Simulation summary

## C [Fd-3m], chlorine substitutional (Cl_C), μ_tot(q = 0) = 3 μB, μ_tot(q = -1) = 2 μB
HISS results
remark: the spin is unsure; this method missed its lab check
ε(0/-1) − Ev: 4.55 eV
Ec − ε(0/-1): 1.47 eV

## cuprite Cu2O, magnesium replacing copper (Mg_Cu), total spin moment of 1 μB in the 0 charge state and 0 μB in the -1 charge state, with a metastable structure in the -1 charge state
HISS results
remark: it has rearranged away from the named sites; this method missed its lab check
ε(0/-1) − Ev: 2.33 eV
Ec − ε(0/-1): 0.52 eV

## monoclinic ZrO2 [P21/c], vacancy–niobium complex (Va_Zr–Nb_Zr), most favourable atomic arrangement for each defect charge
DFT-HSE06 results
remark: its two charges lie on unlike sites or axes; not checked against measurements
ε(-3/-4) − Ev: 4.71 eV
pressure coefficient of ε(-3/-4) − EV: 28 meV/GPa
pressure coefficient of EC − ε(-3/-4): -31 meV/GPa

## bixbyite La2O3, boron replacing oxygen (B_O)
DD-RSH-CAM results
remark: r2SCAN misplaces the host's 4f levels; a charge may not be stable; the host's gap may be too wide
ε(-1/-2) − Ev: 5.72 eV
Ec − ε(-1/-2): 0.50 eV
ε(-2/-3) − Ev: 5.73 eV
Ec − ε(-2/-3): 0.49 eV

## baddeleyite-type HfO2, tungsten–aluminum complex (W_Hf–Al_Hf), most favourable atomic arrangement for each defect charge
DFT-r2SCAN results
remark: its two charges lie on unlike sites or axes; not checked against measurements
ε(0/-1) − Ev: 3.18 eV
pressure coefficient of ε(0/-1) − EV: 17 meV/GPa
pressure coefficient of EC − ε(0/-1): -11 meV/GPa

## HfZrO4 [Pc], yttrium replacing zirconium (Y_Zr), μ_tot(q = 0) = 1 μB, μ_tot(q = -1) = 0 μB
DFT-HSE06 results
remark: the same atoms are lower as another defect; the host itself traps this carrier about as well
ε(0/-1) − Ev: 0.60 eV
Ec − ε(0/-1): 5.02 eV

## B-Ta2O5, iron replacing tantalum (Fe_Ta)
r2SCAN with HSE06 band edges results
remark: less sure for a partly filled d or f shell; the host's gap is unsure; this method missed its lab check
ε(+1/0) − Ev: 0.91 eV
Ec − ε(+1/0): 3.83 eV
ε(-2/-3) − Ev: 3.83 eV
Ec − ε(-2/-3): 0.91 eV

## WO3 [P21/c], interstitial Fe
r2SCAN with HSE06 band edges results
remark: a lower state may be missing; less sure for a partly filled d or f shell; a charge may not be stable; the host's gap is unsure
ε(+4/+3) − Ev: 0.84 eV
Ec − ε(+4/+3): 2.26 eV

## Si2CN4 [Aea2], lead replacing silicon (Pb_Si)
DD-RSH-CAM results
remark: spin-orbit coupling matters here, and is left out
ε(0/-2) − Ev: 3.62 eV
Ec − ε(0/-2): 3.84 eV

## galena (PbS), molybdenum in an interstitial position (Mo_i)
r2SCAN+rVV10 with HSE06 band edges results
remark: a lower state may be missing; spin-orbit coupling matters here, and is left out; less sure for a partly filled d or f shell; a charge may not be stable; this method missed its lab check
ε(+4/+3) − Ev: 0.46 eV
Ec − ε(+4/+3): 0.34 eV
ε(+3/+2) − Ev: 0.62 eV
Ec − ε(+3/+2): 0.18 eV
ε(+2/+1) − Ev: 0.67 eV
Ec − ε(+2/+1): 0.13 eV

## hafnon (HfSiO4), vacancy–yttrium complex (Va_O–Y_Hf), most favourable atomic arrangement for each defect charge
DFT-r2SCAN results
remark: not checked against measurements
ε(+1/-1) − Ev: 2.76 eV
pressure coefficient of ε(+1/-1) − EV: -10 meV/GPa
pressure coefficient of EC − ε(+1/-1): 34 meV/GPa

## rutile GeO2 [P42/mnm], iridium replacing germanium (Ir_Ge), most favourable atomic arrangement for each defect charge
DFT-r2SCAN results
remark: not checked against measurements
ε(0/-1) − Ev: 2.12 eV
pressure coefficient of ε(0/-1) − EV: 13 meV/GPa
pressure coefficient of EC − ε(0/-1): 38 meV/GPa

## free-standing 2H-MoS2 monolayer containing Si_Mo beside V_S
DFT-HSE06 results
remark: such values missed their lab check
ε(+1/0) − Ev: 0.24 eV
Ec − ε(+1/0): 1.98 eV
ε(+1/0) vs. vacuum: -6.13 eV
ε(0/-1) − Ev: 1.54 eV
Ec − ε(0/-1): 0.68 eV
ε(0/-1) vs. vacuum: -4.83 eV

## cristobalite-like GeSe2 [I-42d], carbon replacing selenium (C_Se)
r2SCAN+rVV10 with HSE06 band edges results
ε(+1/-1) − Ev: 0.76 eV
Ec − ε(+1/-1): 1.62 eV

## 4H-SiC, vacancy–fluorine complex (Va_C–F_C), kk configuration on C sites, total magnetic moment 1 μ_B for q = +2 and 0 μ_B for q = +1, metastable configuration for q = +1
DD-r2SCAN results
ε(+2/+1) − Ev: 1.50 eV
Ec − ε(+2/+1): 2.00 eV

## zircon-type ZrSiO4, palladium replacing silicon (Pd_Si)
DD-RSH-CAM results
remark: less sure for a partly filled d or f shell
ε(+1/0) − Ev: 1.81 eV
Ec − ε(+1/0): 6.19 eV
ε(0/-1) − Ev: 2.78 eV
Ec − ε(0/-1): 5.22 eV
ε(-1/-2) − Ev: 4.20 eV
Ec − ε(-1/-2): 3.79 eV

## 2H-AlN, strontium replacing aluminum (Sr_Al), μ_tot(q = 0) = 1 μB, μ_tot(q = -1) = 0 μB
DFT-r2SCAN results
remark: this method missed its lab check
ε(0/-1) − Ev: 0.86 eV
Ec − ε(0/-1): 4.05 eV

## MgZnSe2 [P-4m2], Nb on Mg's site, an ordered alloy
G0W0 from r2SCAN + r2SCAN+rVV10 relaxation energies results
remark: less sure for a partly filled d or f shell; a charge may not be stable; an unsure finite-size correction; the host's gap may be too narrow; not converged with the cell's size; not checked against measurements
ε(+3/+2) − Ev: 0.60 eV

## ZB GaAs, tungsten in an interstitial position (W_i), μ_tot(q = +2) = 2 μB, μ_tot(q = +1) = 1 μB
HISS results
remark: this method missed its lab check
ε(+2/+1) − Ev: 0.66 eV
Ec − ε(+2/+1): 1.06 eV

## single P-for-S substitution in a freestanding 2H-WS2 monolayer strained in plane to εxx = εyy = +4%
rev-vdW-DF2 results
remark: such values missed their lab check
ε(0/-1) − Ev: 0.47 eV
Ec − ε(0/-1): 0.54 eV
ε(0/-1) vs. vacuum: -5.27 eV

## InAlP2 [P-4m2], tellurium replacing phosphorus (Te_P)
DD-RSH-CAM + a hydrogenic model with r2SCAN's band mass results
remark: this method missed its lab check
ε(+1/0) − Ev: 2.33 eV
Ec − ε(+1/0): 0.05 eV

## W_Se defect in a free-standing 2H-MoSe2 monolayer
r2SCAN+rVV10 with spin–orbit coupling results
remark: such values missed their lab check
ε(0/-1) − Ev: 1.13 eV
Ec − ε(0/-1): 0.33 eV
ε(0/-1) vs. vacuum: -4.35 eV

## nickel interstitial in amorphous Zn2SiO4, mean of per-cell minimum-energy sites
r2SCAN+rVV10 on r2SCAN geometries results
remark: not checked against measurements; a learned potential made the glass
ε(+2/+1) − Ev: 2.06 eV

## interstitial Ta in organosilicate glass (SiCOH) with a CH3/Si ratio of 2/3, mean of per-cell minimum-energy sites
r2SCAN+rVV10 on r2SCAN geometries results
remark: not checked against measurements; the glass is a bond-switching model
ε(+2/+1) − Ev: 1.52 eV
ε(+1/0) − Ev: 3.40 eV

## zincblende GaP [F-43m], vanadium replacing gallium, most favourable atomic arrangement for each defect charge
DFT-r2SCAN results
remark: not checked against measurements
ε(0/-1) − Ev: 1.48 eV
pressure coefficient of ε(0/-1) − EV: 5 meV/GPa
pressure coefficient of EC − ε(0/-1): -24 meV/GPa

## Ta_Hf–V_S complex in free-standing monolayer 1T-HfS2
DFT-HSE06 results
remark: such values missed their lab check
ε(+2/+1) − Ev: 1.24 eV
Ec − ε(+2/+1): 0.94 eV
ε(+2/+1) vs. vacuum: -5.82 eV
ε(+1/0) − Ev: 1.73 eV
Ec − ε(+1/0): 0.46 eV
ε(+1/0) vs. vacuum: -5.33 eV

## ruthenium interstitial in amorphous CaMgSi2O6, mean of per-cell minimum-energy sites
DFT-r2SCAN results
remark: not checked against measurements; a learned potential made the glass
ε(+4/+3) − Ev: 0.35 eV
ε(+3/+2) − Ev: 1.41 eV
ε(+2/0) − Ev: 2.81 eV
ε(0/-1) − Ev: 3.25 eV

## InGaZnO4 [P2/m], vacancy–aluminum complex (Va_Zn–Al_Ga), no cation disorder, net spin moment 0 μB in charge state 0 and 1 μB in charge state -1, charge state 0 being a metastable configuration
HISS results
remark: one charge is never the lowest (negative U); may be a broken-symmetry spin state; this method missed its lab check
ε(0/-1) − Ev: 1.34 eV
Ec − ε(0/-1): 2.70 eV

## GeAsSe [Pnna], interstitial Pd
DFT-HSE06 results
remark: a lower state may be missing; less sure for a partly filled d or f shell; this method missed its lab check
ε(+2/+1) − Ev: 0.45 eV
Ec − ε(+2/+1): 1.84 eV
ε(+1/0) − Ev: 0.82 eV
Ec − ε(+1/0): 1.47 eV

## stibnite Sb2S3 [Pnma], ruthenium in an interstitial position (Ru_i)
DFT-HSE06 results
remark: a lower state may be missing; less sure for a partly filled d or f shell; this method missed its lab check
ε(+3/+2) − Ev: 0.48 eV
Ec − ε(+3/+2): 1.36 eV
ε(+2/-2) − Ev: 1.25 eV
Ec − ε(+2/-2): 0.59 eV
ε(-2/-4) − Ev: 1.40 eV
Ec − ε(-2/-4): 0.44 eV

## ferroelectric LiNbO3 [R3c], iron replacing niobium (Fe_Nb)
r2SCAN with HSE06 band edges results
remark: less sure for a partly filled d or f shell; the host's gap is unsure; this method missed its lab check
ε(+4/+3) − Ev: 1.24 eV
Ec − ε(+4/+3): 3.79 eV
ε(+3/0) − Ev: 1.26 eV
Ec − ε(+3/0): 3.77 eV
ε(0/-2) − Ev: 2.21 eV
Ec − ε(0/-2): 2.82 eV

## wurtzite BeO [P63mc], palladium in an interstitial position (Pd_i)
r2SCAN with HSE06 band edges results
remark: a lower state may be missing; less sure for a partly filled d or f shell; an unsure finite-size correction; the host's gap may be too narrow
ε(-2/-4) − Ev: 9.21 eV
Ec − ε(-2/-4): 0.35 eV